Simulation summary

formula	space group	case	theory	remark	result
NpPt	#63	+3% (001) biaxial strain	PET-OMat-S (machine-learned potential)	-	cell volume per atom 22.9 Å3/atom
LuMn2Sn2	I4/mmm	-	SCAN+rVV10	not the ground state	density of electronic states g(E) within roughly 0.2 eV on either side of the Fermi level 0.662 states/eV per atom; largest on-site spin moment 3.643 μB
HfZrCSi	#160	-	DFT (r2SCAN)	-	ρ 8.125 g/cm^3; mean nearest-neighbour (NN) spacing 2.418 angstrom; a-axis length 3.324 angstrom; c-axis length 19.86 angstrom; mean distance d_avg of the 3 nearest atoms from the Zr site 2.327 angstrom
Rh2Ni3	#71	-	DFT (PBEsol)	doubtful	magnetic moment per atom 0.14 Bohr magnetons per atom
CoFeAl	#107	-	DFT (PBEsol)	-	magnetic moment per atom 1.05 Bohr magnetons per atom
GeBi2Sb2S7	P-3m1	-	r2SCAN+rVV10	-	ρ 5.463 g/cm^3; mean nearest-neighbour (NN) spacing 2.719 angstrom; a-axis length 3.929 angstrom; c-axis length 21.79 angstrom; d_avg (S site to first-shell neighbours) 2.791 angstrom
Co6Mg3Al2Si	#71	P = 3 GPa	hybrid DFT (HSE06)	-	density of electronic states g(E) within roughly 0.4 eV on either side of the Fermi level 0.203 states/eV per atom
TlSe-type InGaSe2	I4/mcm	+3.6% biaxial strain in the (001) plane	HSEsol+SOC	doubtful: the gap is so narrow that the bands may be crossed or inverted	calculated electronic band gap 0.11 eV
MoReS2Te2	#44	-	rev-vdW-DF2	-	density of electronic states g(E) within roughly 0.4 eV on either side of the Fermi level 0.430 states/eV per atom
CrMn2Pd	#225	-	DFT (r2SCAN)	doubtful: the cell is unstable against strain in DFT	K_0 111 GPa
Cu3Al	#194	-	PET-MAD-S 1.6 (machine-learned potential)	-	cell volume per atom 12.0 Å3/atom
BeCdGeO4	#82	-	DFT (PBEsol)	-	K_0 102 GPa